First-principles data

* ScTaN2O [P4mm, No. 99]: DFT-LDA wavenumber of the lowest-lying optical phonon at the Brillouin zone centre (negative if imaginary) 77.91 cm^-1
* LuMn2Sn2 [I4/mmm, No. 139]: MACE-MPA-0 (machine-learned potential) (remark: not the ground state) average volume per atom 20.3 Å³/atom
* Nb4Au3 [P6/mmm, No. 191]: r2SCAN meta-GGA density of states within about 0.2 eV of the Fermi energy 0.906 states/eV per atom, VRH shear modulus G 69.37 GPa, E_VRH 185.7 GPa, C11 278.7 GPa, C12 181.1 GPa, C13 117.6 GPa
* MnIrCoPb [F-43m, No. 216]: r2SCAN meta-GGA magnetic moment per atom 1.32 μ_B/atom
* Mg4Zn3O7 [R-3m, No. 166], at 4 GPa: DFT-LDA orientationally averaged effective hole mass (harmonic average) 1.157 mₑ
* BaPdAuGa [R3m, No. 160]: SevenNet-0 (machine-learned potential) (remark: without LO-TO splitting) maximum zone-center phonon frequency (no LO-TO splitting) 148 cm^-1
* Ti2Ag2CoCuAl2 [P-4m2]: PBEsol+SOC magnetic moment per atom 0.04 μ_B/atom
* Pb4CdSe2Te3 [I4mm, No. 107]: mTASK orientationally averaged effective hole mass (harmonic average) 0.216 mₑ